DFT results

- (110)-oriented SrTiO3/BaTiO3 perovskite superlattice, alternating layers 1 and 1 cation planes thick, mechanically free: DFT (LDA) (remark: not checked against measurements) ΔE vs. 0.5 SrTiO3 (perovskite) + 0.5 BaTiO3 (perovskite) 26.9 meV per formula unit